Compound  Case  Theory  Remark  Result
otherwise bare Si(001)-(2×1)  reaction Cl* + H* → HCl(g) (recombinative desorption) at neighbouring atoms of two dimers in one row (Si-Cl and Si-H), surface cell area 2.36 nm²  HSE06-D3(BJ)//r²SCAN+rVV10  not checked against measurements  reaction energy including product desorption 2.67 eV
gaseous Ir(EtCp)(CO)2  name: dicarbonyl(ethylcyclopentadienyl)iridium  binary-encounter-Bethe (BEB) theory on Hartree-Fock orbitals with an ωB97M-V threshold  not checked against measurements; Hartree-Fock's electronic state may differ from DFT's  peak total electron-impact ionisation cross-section 25.6 Å²; energy of the electron-impact ionisation cross-section maximum 80 eV
gaseous TiHF2  name: difluorohydridotitanium  ωB97M-V//ωB97X-D3(BJ)  -  titanium 3d content of the orbital vacated by vertical electron removal 73 %; titanium 4s content of the orbital vacated by vertical electron removal 15 %; fraction of the vertically ionized orbital outside the occupied free-atom shells 6 %; RMS radius of the orbital vacated by vertical ionization 1.2 angstrom
a-InGaZnO (In:Ga:Zn = 2:2:1) with one O atom replaced by N  at an O position whose bonds measured 1.82 and 1.86 Å to Ga and 1.95 Å to Zn before the defect was introduced  HISS  a learned potential made the glass; not checked against measurements, and a related check on crystals missed; one site in one model  Ec − ε(+/−) 0.85 eV; ε(+/−) − Ev 2.54 eV
gaseous ReOF2⁻  triplet, anion of: difluorooxorhenium  ωB97M-V//ωB97X-D3(BJ)  a ground state's spin is unsure  ΔE(triplet → singlet) excluding zero-point energy 0.02 eV
gaseous AlH2F  name: fluorodihydridoaluminium  CCSD(T)//ωB97X-D3(BJ)  not checked against measurements  EA (adiabatic) 0.33 eV; vertical electron detachment energy of the anion 1.11 eV
reduced-density amorphous InGaZnO4 (ρ = 5.24 g cm⁻³)  O atom (neighbours Ga at 1.86 Å (which has 3 O), In at 2.12 Å (5 O), In at 2.19 Å (5 O); 3.13 Å from the defect) at an O vacancy (charge 0; the missing O was bonded to 1 In, 1 Ga and 2 Zn; nearest metals Ga at 1.5 Å, In at 1.9 Å, Zn at 2.4 Å, Zn at 2.5 Å and Zn at 3.6 Å)  LAK ΔSCF on r²SCAN geometries  not checked against measurements; a learned potential made the glass  O 1s core-level shift (CLS) from the mean O binding energy in the pristine film 0.11 eV
S substituting for Co at the coincidence interface of Si-terminated CoSi2(111) with Ti(0001)  Co site, d = 1.6 Å from interface, 0.86 nm²/solute atom, surface cells 7:12, twist θ = 10.9°, ε(Ti) = -2.2% and -2.2%  r2SCAN  not checked against measurements; an idealized interface, with no sites tried inside the Ti; the partner has distorted; a lower, rearranged form isn't counted; the host has moments that may be an artifact; the interface was relaxed in a higher electronic state  impurity segregation energy with respect to a substitutional lattice site in bulk CoSi2 (negative if bound) -0.04 eV